Formula & System & Functional & Remark & Bader charge on Cu [e] & Q_Bader(ligands, total) [e] & Δz of the Cu atom (positive outward) [angstrom] & Shortest surface bond of the Cu atom [angstrom] & no. of Cu-surface bonds left \\
\hline
bare (111) facet of CuO & top Cu atom (originally bonded to 3 O) carrying 2 Cl (the surface has 2 H on its O atoms), 1.39 nm² surface cell & r²SCAN+rVV10 & a state may be metastable; r2SCAN+rVV10 distorts this crystal's cell & 1.09 & -1.17 & 0.26 & 1.93 & 3 \\
CuCl(110) & top Cu atom (originally bonded to 3 Cl) carrying 1 TMEDA (TMEDA = tetramethylethylenediamine), 1.60 nm² cell & r²SCAN+rVV10 & the whole slab distorted, so it may not be the real surface & 0.61 & 0.16 & 1.56 & 2.31 & 2 \\